Within PET-MAD-S 1.6 (machine-learned potential), Ti4TaMo3C6 (space group P1, triclinic) is found to have a formation energy per atom of -0.6 eV per atom.
ordered CsLaS0.5Se1.5 (space group P3m1, trigonal) was studied in PBEsol+D3 (remark: doubtful: it includes the strain energy of another functional's geometry), where its formation energy per atom equals -2.0 eV per atom.
Within DFT (r2SCAN), Al3BAs3P (space group Cm, monoclinic) is found to have a formation energy per atom of -0.4 eV per atom.
BaCu2PdO4 (space group Ama2) was studied in DFT (PBEsol), where its formation energy per atom equals -1.0 eV per atom.
Ti2PtPdGa2 (space group P-6m2) was studied in PET-MAD-S 1.6 (machine-learned potential), where its formation energy per atom equals -0.8 eV per atom.
Zr2TiPt9 (space group P-3m1, trigonal) was studied in DFT (r2SCAN), where its formation energy per atom equals -1.0 eV per atom.
Within DFT (PBEsol), V3Ni2 (space group I4/mmm, tetragonal) is found to have a formation energy per atom of -0.2 eV per atom.
BaAl2S4 (space group P4/nbm, tetragonal) was studied in DFT (PBEsol), where its formation energy per atom equals -1.5 eV per atom.
Within r2SCAN+D3(BJ)+SOC, Mg2Y2Cu (space group Ibam, orthorhombic) (remark: doubtful: it includes the strain energy of another functional's geometry) is found to have a formation energy per atom of -0.1 eV per atom.
La4CoBiSb (space group Amm2) was studied in BEEF-vdW, where its formation energy per atom equals -0.6 eV per atom.
Within MS-B86bl, BiAsTe3 (space group P2_1/m, monoclinic) (remark: doubtful: it includes the strain energy of another functional's geometry) is found to have a formation energy per atom of -0.1 eV per atom.
Na2SnI4 (space group Cmmm, orthorhombic) was studied in DFT (r2SCAN), where its formation energy per atom equals -1.2 eV per atom.
Hf4Zr4CN (space group C2/m) was studied in DFT (r2SCAN), where its formation energy per atom equals -0.6 eV per atom.
Within DFT (r2SCAN), Pd2GeSi (space group P4mm) is found to have a formation energy per atom of -0.4 eV per atom.
Within WC, MgScHfFe (space group P4mm, tetragonal) (remark: doubtful: it includes the strain energy of another functional's geometry) is found to have a formation energy per atom of -0.1 eV per atom.
Within MACE-MPA-0 (machine-learned potential), Ta5Mo4Ni (space group P4/mmm) is found to have a formation energy per atom of -0.2 eV per atom.